DFT-r2SCAN run on amorphous In-Ga-Zn oxide (In:Ga:Zn = 2:3:1), Ga atom (bonded to 4 O; 3.98 Å from the defect) at interstitial H (charge -1; as H on metal; nearest metals Ga at 1.8 Å, In at 2.0 Å, Ga at 2.8 Å, Ga at 3.0 Å and Ga at 3.2 Å) (remark: not checked against measurements; a learned potential made the glass; usually not the lowest form at this charge; without the cell's charged background, about 0.2 eV higher per unit of positive charge; with the core hole its sign may differ) finished: initial-state Ga 1s core-level binding energy shift relative to the Ga average in the defect-free film = 0.14 eV, initial-state Ga 1s core-level binding energy shift relative to the same atom in the defect-free structure = -0.35 eV
DFT-r2SCAN run on amorphous InGaZnO4 (cooled at 270 K/ps), Ga atom (bonded to 4 O; 3.79 Å from the defect) at an O vacancy holding one H (charge -1; as H on metal; the missing O was bonded to 2 In, 1 Ga and 1 Zn; nearest metals In at 1.9 Å, Ga at 1.9 Å, Zn at 2.0 Å, In at 2.7 Å and Ga at 3.6 Å) (remark: not checked against measurements; a learned potential made the glass; it may ionize in a larger cell; metals trap two of the electrons, and in HSE06 such forms are almost never as stable as charge +1; without the cell's charged background, about 0.2 eV higher per unit of positive charge; with the core hole its sign may differ) finished: initial-state Ga 1s core-level binding energy shift relative to the Ga average in the defect-free film = 0.08 eV, initial-state Ga 1s core-level binding energy shift relative to the same atom in the defect-free structure = 0.12 eV
DFT-r2SCAN run on amorphous In-Ga-Zn-O (In:Ga:Zn = 1:4:1), Ga atom (bonded to 5 O; to 4 O without the defect; 3.48 Å from the defect) at interstitial H (charge -1; as H on metal; nearest metals Ga at 1.6 Å, Ga at 2.2 Å, Ga at 3.2 Å, Ga at 3.3 Å and In at 3.4 Å) (remark: not checked against measurements; a learned potential made the glass; usually not the lowest form at this charge; includes a lasting rearrangement of the glass; without the cell's charged background, about 0.2 eV higher per unit of positive charge; with the core hole its sign may differ) finished: initial-state Ga 1s core-level binding energy shift relative to the Ga average in the defect-free film = 0.12 eV, initial-state Ga 1s core-level binding energy shift relative to the same atom in the defect-free structure = 0.00 eV
DFT-r2SCAN run on amorphous In-Ga-Zn-O (In:Ga:Zn = 1:2:1), Ga atom (bonded to 4 O; 3.44 Å from the defect) at an O vacancy holding one H (charge -1; as H on metal; the missing O was bonded to 1 In, 2 Ga and 1 Zn; nearest metals Ga at 1.6 Å, In at 1.8 Å, Ga at 2.1 Å, Zn at 2.6 Å and Zn at 3.6 Å) (remark: not checked against measurements; a learned potential made the glass; metals trap two of the electrons, and in HSE06 such forms are almost never as stable as charge +1; without the cell's charged background, about 0.2 eV higher per unit of positive charge; with the core hole its sign may differ) finished: initial-state Ga 1s core-level binding energy shift relative to the Ga average in the defect-free film = -0.22 eV, initial-state Ga 1s core-level binding energy shift relative to the same atom in the defect-free structure = -0.11 eV
DFT-r2SCAN run on amorphous Ga2O3, Ga atom (bonded to 5 O; 2.72 Å from the defect) at interstitial H (charge +1; as a hydroxyl; nearest metals Ga at 2.4 Å, Ga at 2.4 Å, Ga at 2.7 Å, Ga at 2.7 Å and Ga at 2.7 Å) (remark: not checked against measurements; a learned potential made the glass; without the cell's charged background, about 0.2 eV higher per unit of positive charge; with the core hole its sign may differ) finished: initial-state Ga 1s core-level binding energy shift relative to the Ga average in the defect-free film = -0.07 eV, initial-state Ga 1s core-level binding energy shift relative to the same atom in the defect-free structure = 0.47 eV
DFT-r2SCAN run on amorphous In-Ga-Zn oxide (In:Ga:Zn = 1:1:4), Ga atom (with a share of the trapped electrons; neighbours O at 1.84, 1.92 and 1.95 Å; nearest metal Zn at 2.35 Å; 2.82 Å from the defect) at interstitial H (charge -1; as a hydroxyl; nearest metals Zn at 2.3 Å, In at 2.6 Å, Ga at 2.7 Å, In at 2.8 Å and Ga at 2.8 Å) (remark: not checked against measurements; a learned potential made the glass; it may ionize in a larger cell; metals trap two of the electrons, and in HSE06 such forms are almost never as stable as charge +1; without the cell's charged background, about 0.2 eV higher per unit of positive charge; with the core hole its sign may differ) finished: initial-state Ga 1s core-level binding energy shift relative to the Ga average in the defect-free film = -0.06 eV, initial-state Ga 1s core-level binding energy shift relative to the same atom in the defect-free structure = -0.24 eV
DFT-r2SCAN run on amorphous In-Ga-Zn oxide (In:Ga:Zn = 1:3:2), Ga atom (neighbours O at 1.84, 1.85 and 1.90 Å; H at 1.53 Å; nearest metal Ga at 2.83 Å; 1.53 Å from the defect) at an O vacancy holding one H (charge -1; as H on metal; the missing O was bonded to 3 Ga; nearest metals Ga at 1.6 Å, Ga at 1.8 Å, Ga at 2.1 Å, Ga at 3.4 Å and Ga at 3.6 Å) (remark: not checked against measurements; a learned potential made the glass; metals trap two of the electrons, and in HSE06 such forms are almost never as stable as charge +1; without the cell's charged background, about 0.2 eV higher per unit of positive charge; with the core hole its sign may differ) finished: initial-state Ga 1s core-level binding energy shift relative to the Ga average in the defect-free film = -0.40 eV, initial-state Ga 1s core-level binding energy shift relative to the same atom in the defect-free structure = -0.48 eV
DFT-r2SCAN run on a-In-Ga-O (cation ratio In:Ga = 1:5), Ga atom (bonded to 4 O; to 5 O without the defect; 2.38 Å from the defect) at an O vacancy (charge 0; the missing O was bonded to 1 In and 3 Ga; nearest metals Ga at 1.3 Å, In at 2.2 Å, Ga at 2.4 Å, Ga at 3.0 Å and In at 3.5 Å) (remark: not checked against measurements; a learned potential made the glass; with the core hole its sign may differ) finished: initial-state Ga 1s core-level binding energy shift relative to the Ga average in the defect-free film = 0.25 eV, initial-state Ga 1s core-level binding energy shift relative to the same atom in the defect-free structure = 0.11 eV
DFT-r2SCAN run on a-In-Ga-O (cation ratio In:Ga = 1:1), Ga atom (neighbours O at 1.81, 1.82 and 1.86 Å; H at 1.58 Å; nearest metal Ga at 2.88 Å; 1.58 Å from the defect) at an O vacancy holding one H (charge -1; as H on metal; the missing O was bonded to 3 In and 1 Ga; nearest metals In at 2.0 Å, Ga at 2.1 Å, In at 2.2 Å, In at 2.4 Å and Ga at 3.2 Å) (remark: not checked against measurements; a learned potential made the glass; it may ionize in a larger cell; metals trap two of the electrons, and in HSE06 such forms are almost never as stable as charge +1; without the cell's charged background, about 0.2 eV higher per unit of positive charge; with the core hole its sign may differ) finished: initial-state Ga 1s core-level binding energy shift relative to the Ga average in the defect-free film = 0.16 eV, initial-state Ga 1s core-level binding energy shift relative to the same atom in the defect-free structure = -0.12 eV
DFT-r2SCAN run on amorphous In-Ga-Zn-O (In:Ga:Zn = 2:1:2), Ga atom (bonded to 5 O; 2.40 Å from the defect) at an O vacancy holding two H (charge +2; as one H on metal and a hydroxyl; the missing O was bonded to 2 In, 1 Ga and 1 Zn; nearest metals Zn at 1.9 Å, In at 2.2 Å, Ga at 2.4 Å, In at 2.6 Å and Zn at 3.2 Å) (remark: not checked against measurements; a learned potential made the glass; without the cell's charged background, about 0.2 eV higher per unit of positive charge; with the core hole its sign may differ) finished: initial-state Ga 1s core-level binding energy shift relative to the Ga average in the defect-free film = 0.32 eV, initial-state Ga 1s core-level binding energy shift relative to the same atom in the defect-free structure = 0.37 eV
DFT-r2SCAN run on a-In-Ga-O (cation ratio In:Ga = 2:1), Ga atom (bonded to 4 O; 2.31 Å from the defect) at interstitial H (charge +1; as a hydroxyl; nearest metals Ga at 2.3 Å, Ga at 2.5 Å, In at 2.7 Å, In at 3.1 Å and In at 3.3 Å) (remark: not checked against measurements; a learned potential made the glass; includes a lasting rearrangement of the glass; without the cell's charged background, about 0.2 eV higher per unit of positive charge; with the core hole its sign may differ) finished: initial-state Ga 1s core-level binding energy shift relative to the Ga average in the defect-free film = -0.14 eV, initial-state Ga 1s core-level binding energy shift relative to the same atom in the defect-free structure = -0.14 eV